r2SCAN+rVV10 predicts that the band of the bend of OH bonded to two Al (the 2nd highest in wavenumber of 3 such; 2 modes per cell) at the reacting site before the step O-H* + Si(nPr)Cl3 → O-Si(nPr)Cl2* + HCl on hydroxylated α-Al2O3(0001), with 15.3 bridging OH per nm² (1.4 nm² cell) (remark: such values missed their lab check in r2SCAN+rVV10; less sure, as it couples to atoms that were held) has an intensity-weighted band center in the harmonic approximation of 807 1/cm and a harmonic wavenumber after deuteration (H → D) of 636 1/cm.

r2SCAN gives lanthanum interstitial in amorphous Ta3N5 (charge +3, Fermi level at mid-gap, mean over cells' lowest sites) (remark: not checked against measurements; a learned potential made the glass) a solution energy referenced to bulk La of -6.20 eV and a solution energy relative to a free lanthanum atom of -10.13 eV.

HSE06 predicts that diffusion of interstitial sulfur in MgO (magnesium monoxide) [Fm-3m] (path: the lowest for long-range travel, charge 0) (remark: a rival form or path lies close; not checked against measurements) has a ΔP_min, lowest principal value of the transition-state elastic dipole tensor less the orientational average of the ground-state one (P > 0 for expansion) of -9.8 eV, a second-largest eigenvalue of the migration dipole tensor P_sad − ⟨P_gs⟩, ground state averaged over its orientations, positive sign for dilation of -3.5 eV and a largest principal value of the saddle-point elastic dipole tensor relative to the orientationally averaged ground-state dipole tensor (positive for lattice expansion) of 12.5 eV.

HSE06 ΔSCF predicts that an Al atom (bonded to 4 O at 1.74 to 1.84 Å; 2.8 Å from the defect's centre; 2.8 Å into the amorphous Al2O3 from the interface) at an O vacancy (charge +2; 4.3 Å into the amorphous Al2O3 from the interface) in a stack of Al2O3/Si(001) (remark: atoms' shifts narrowly missed their lab check; one small model of the interface; includes a wider rearrangement of the stack; an unsure alignment; the frozen core made Al's shifts 12% off in test molecules) has an Al 2p BE shift vs. the same atom without the defect of 1.15 eV.

r2SCAN ΔSCF on r2SCAN+rVV10 geometries gives a C atom (in CO; bonded to O, and to 4 Cu of the surface) of reacted Mo(CO)6 (split into C5MoO5 (on Cu) and CO (on Cu)) on clean Cu(100) (coverage 0.99 per nm²) (remark: its lab check passed, but had no case like this; other products may be lower) a C 1s core-level binding energy (CLBE, Fermi-level reference, aligned to one measured peak) of 285.39 eV.

rev-vdW-DF2 gives substitutional Ni on the Si site 4.5 Å below the Mo/Si-terminated (110) surface of tetragonal MoSi2 a perpendicular height of nickel measured from the outermost atoms of the clean surface of -4.56 Å, a displacement Δr of Ni from its nominal lattice site of 0.08 Å, a nearest Ni–Si separation of 2.46 Å, a nearest Ni–Mo separation of 2.66 Å, an AIM atomic charge q_Ni of -0.31 e and a maximum displacement of the host atoms of 0.14 Å.

r2SCAN on HSE06 geometries gives aluminum incorporated on the hafnium sublattice complexed with lanthanum incorporated on the zirconium sublattice (AlHf–LaZr) in HfZrO4 (hafnium zirconate) [Pc] (polar orthorhombic phase, Hf and Zr in alternate (001) planes, charge -1, spin 1/2, about C1 symmetry, nucleus: O with 1 Hf at 2.11 Å, 1 O at 2.11 Å and 2 Zr at 2.14 to 2.18 Å, 2.11 Å from the atom with the most spin) (remark: this charge is never the stable one) a C_Q(¹⁷O) of -6.10 MHz and a spin density integrated over the atom's Voronoi cell of 0.446 electrons.

optB88-vdW//rev-vdW-DF2 gives the reaction SiCH3* → CH3* + Si* on Co/Si-terminated CoSi(100) precovered with 6.8 N per nm² (1.17 nm² cell) (remark: the same calculation in rev-vdW-DF2 missed its lab check on clean surfaces' barriers; the surface itself rearranges; the layer rearranges into a lower form than its reference; the layer has a lower arrangement that the search missed; counts from the reactant's rearranged layer; may include a further rebuilding of the surface) a forward barrier E_a,fwd, referenced to the adsorbed reactant of 1.09 eV.

rev-vdW-DF2 predicts that the band of the rock of CH3 bonded to Ru and Si (the 2nd highest in wavenumber of 3 such; one mode per cell) at the reacting site before the step SiMe3* → SiMe2* + Me* (earlier: SiMe3(NMe2) dissociates at its bond to NMe2) on clean Ru(0001) (1.0 nm² cell) (remark: such values missed their lab check in r2SCAN+rVV10) has a harmonic vibrational frequency of 753 1/cm.

HSE06 predicts that nitrogen incorporated on the oxygen sublattice (NO) in zircon (ZrSiO4) (charge +2, spin 1/2, about C1 symmetry, nucleus: O with 1 N at 1.40 Å, 1 Si at 1.78 Å and 2 Zr at 2.45 to 2.53 Å, 1.4 Å from the atom with the most spin) (remark: a lower, rearranged state exists) has a ¹⁷O principal hyperfine coupling constant (smallest in magnitude) of 0.59 MHz, a ¹⁷O principal hyperfine coupling constant (middle by magnitude) of -3.98 MHz, a ¹⁷O A-tensor eigenvalue of largest magnitude of -47.5 MHz and a core spin-polarisation contribution to A_iso(¹⁷O) of 9.24 MHz.

optB86b-vdW gives a bilayer of α-In2Se3-type Al2Se3 (fourfold side down) midway between AbBcA BcCaB and AbBcA CaAbC stacking (sites lettered from the bottom, anions in capitals) (remark: not checked against measurements; rough, as the gap is nearly or fully closed; sensitive to the choice of valence shells) an energy of this stacking minus that of AbBcA BcCaB stacking of 17.89 meV per unit cell and an interlayer gap Δz between the interfacial atomic planes of 3.373 Å.

r2SCAN+rVV10 predicts that a 2-atom Nb cluster on monolayer MoSe2 (unreacted with the surface) (remark: this method missed its lab check; rests on an intact structure that is metastable against reacting with the surface) has an E_upright/heaped − E_flat of 0.61 eV.